Simulation summary

triclinic ordered Hf0.25Zr0.75O2 (P1), uniaxial strain ε = -3% along [001]
functional: PBE
largest Hf–ligand distance in the first coordination shell: 2.229 angstrom
mean lateral strain ε_lat: 0.608 %

monoclinic ordered Hf0.75Zr0.25Se2 (C2/m), +2% (100) biaxial strain
functional: r²SCAN+D3(BJ)
largest Hf–ligand distance in the first coordination shell: 2.682 angstrom
relative change in the (100) interplanar spacing: -0.930 %

HfO2 (Pbca), +1.6% biaxial strain in the (001) plane
functional: PBE
largest Hf–ligand distance in the first coordination shell: 2.245 angstrom
relative change in the (001) interplanar spacing: -1.068 %

monoclinic Sn3HfO8 (C2/m), +1.6% (001) biaxial strain
functional: PBEsol
largest Hf–ligand distance in the first coordination shell: 2.084 angstrom
relative change in the (001) interplanar spacing: -2.060 %

Hf2ZrTiSi4 (Pm), -0.75% biaxial strain in the (100) plane
functional: PBEsol
largest Hf–ligand distance in the first coordination shell: 2.901 angstrom
relative change in the (100) interplanar spacing: 0.399 %

monoclinic HfSnSiO6 (P2), +1% (001) biaxial strain
functional: PBE
largest Hf–ligand distance in the first coordination shell: 1.943 angstrom
relative change in the (001) interplanar spacing: -1.172 %

orthorhombic Nb7HfC2N6 (Pmm2)
functional: PBE
largest Hf–ligand distance in the first coordination shell: 2.254 angstrom

Hf3ZrO8 (P-4m2), -1.2% biaxial strain in the (001) plane
functional: PBE
remark: doubtful
largest Hf–ligand distance in the first coordination shell: 2.053 angstrom

orthorhombic ordered Hf0.4Ti0.6N (Immm), -1.6% (001) biaxial strain
functional: r2SCAN
largest Hf–ligand distance in the first coordination shell: 2.249 angstrom
relative change in the (001) interplanar spacing: 1.066 %

monoclinic ZrHf3Se5Te3 (Pm), -4.5% (001) biaxial strain
functional: PBE+D3(BJ)
largest Hf–ligand distance in the first coordination shell: 2.870 angstrom
relative change in the (001) interplanar spacing: 2.149 %

orthorhombic ordered Hf0.5Ti0.5Si (Pmc21), +4.5% (001) biaxial strain
functional: LDA
largest Hf–ligand distance in the first coordination shell: 2.927 angstrom
relative change in the (001) interplanar spacing: -3.634 %

monoclinic ZrHf2CN2 (C2), +1.2% (001) biaxial strain
functional: PBE
largest Hf–ligand distance in the first coordination shell: 2.336 angstrom
relative change in the (001) interplanar spacing: -0.757 %

monoclinic HfCl4 (P2/c), uniaxial strain ε = -3% along [001]
functional: PBE+D3(BJ)
largest Hf–ligand distance in the first coordination shell: 2.655 angstrom
mean lateral strain ε_lat: 1.053 %

orthorhombic ordered Hf0.75Ti0.25N (Cmmm), -1% (100) biaxial strain
functional: r2SCAN
largest Hf–ligand distance in the first coordination shell: 2.237 angstrom
relative change in the (100) interplanar spacing: 0.686 %

orthorhombic ordered Hf0.25Ti0.75N (Cmmm), +2% (001) biaxial strain
functional: PBEsol
largest Hf–ligand distance in the first coordination shell: 2.216 angstrom
relative change in the (001) interplanar spacing: -1.274 %

HfNb3Si4 (Pm), -1.2% uniaxial strain along [100]
functional: PBE
largest Hf–ligand distance in the first coordination shell: 2.833 angstrom
mean lateral strain ε_lat: 0.353 %